Computed values

hybrid DFT (HSE06) predicts that LiCd2InTeSe3 in Cm has a formation energy per atom of -0.83 eV atom⁻¹. hybrid DFT (HSE06) gives Nb3Ge2Sn in P3m1 a theoretical bandgap energy of 0.00 eV. DFT (r2SCAN) gives KF2 in R-3m an atomic volume of 21.0 Å^3/atom. AM05 gives Zr4AsC2S in P-6m2 (remark: doubtful: it includes the strain energy of another functional's geometry) a formation energy per atom of -1.23 eV atom⁻¹. DFT (r2SCAN) gives ScLiI4 in P2/m (remark: doubtful: it includes the strain energy of another functional's geometry) a formation energy per atom of -1.57 eV atom⁻¹. hybrid DFT (HSE06) predicts that ZnPdCa in Imma has a theoretical bandgap energy of 0.00 eV. LDA (VWN) predicts that CuCdSb in F-43m has a density of states within about 0.2 eV of the Fermi energy of 0.324 states/eV per atom and an average electron speed at the Fermi level of 8.726 10⁵ m/s. DFT (r2SCAN) predicts that Sn3Cd3Se2Te4 in C2/m has an average nearest-neighbor distance at the 6-coordinate Cd site of 3.002 Å. DFT (LDA) predicts that BiAl2AsTe4 in P2/m has a formation energy per atom of -0.08 eV atom⁻¹. DFT (LDA) gives VMoS2Se2 in P3m1 (at 1 gigapascals) a density of states within about 0.2 eV of the Fermi energy of 0.448 states/eV per atom, a spin polarisation of the electronic states near the Fermi level of -19.54 % and a maximum site-projected spin moment of 0.507 Bohr magnetons. hybrid DFT (HSE06) predicts that CuMgRbSe2 in P2/c (in the unit cell of KMgCuSe2) has a theoretical bandgap energy of 3.33 eV. hybrid DFT (HSE06) gives AuNaF2 in P21/m (remark: doubtful: it includes the strain energy of another functional's geometry) a formation energy per atom of -1.59 eV atom⁻¹.